First-principles data

| formula | space group | case | method | remark | result |
|---|---|---|---|---|---|
| monoclinic Ag2HgSe2 | C2/m, No. 12 | neutral selenium vacancy (VSe), 35-atom host supercell | r2SCAN | - | mean outward shift of the defect site's first shell of neighbours -0.414 Å; largest shift of a host atom 0.702 Å |
| CsNiCl3-type CsCdBr3 | - | neutral cadmium vacancy (VCd), 30-atom host supercell | AM05 | doubtful: the moment doesn't fit the electron count, so bands are partly filled on this k-mesh | net spin moment of the cell 0.921 μB; largest spin moment on one atom 0.070 μB |
| orthorhombic Ta3B4 | Immm, No. 71 | indium at the tantalum position (InTa) (7-fold site), x_In = 6.67% | r2SCAN | - | lattice constant a 3.119 Å; lattice constant b 3.312 Å; lattice constant c 14.09 Å; mean distance from the doped site to its 7 nearest neighbours 2.504 Å; change in volume per atom 0.944 % |
| cubic AgInBi(110) slab | F-43m, No. 216 | 7.2 Å thick | HSE06 | - | work function 4.4 eV |